EuC2 (space group I4/mmm), (1 0 0) face, 3.8 Å thin film
functional: SCAN+rVV10
remark: doubtful
work function: 3.7 eV

ZrPd7As2 (space group I4/mmm), (1 0 0) face, 6.1 Å thin film
functional: HSE06
work function: 4.4 eV

SrMg2AuGa (space group I4mm), (1 0 0) face, 4.4 Å thin film
functional: r2SCAN+SOC
work function: 2.8 eV

MnAuAg (space group I4mm), (1 1 0) face, 7.1 Å thin film
functional: HSE06
work function: 4.4 eV

Rh2ZnB (space group Cmcm), (1 1 0) face, 13.9 Å thin film
functional: optPBE-vdW
work function: 4.5 eV

Y2InN (space group Cmcm), (0 0 1) face, 9.6 Å thin film
functional: r2SCAN+D3(BJ)
work function: 3.0 eV

MgHf3N (space group Cmcm), (1 1 0) face, 9.4 Å thin film
functional: GGA-PBEsol
work function: 3.3 eV

Zr2Ga (space group P63/mmc), (10-10) face, 12.5 Å thin film
functional: r²SCAN
work function: 3.7 eV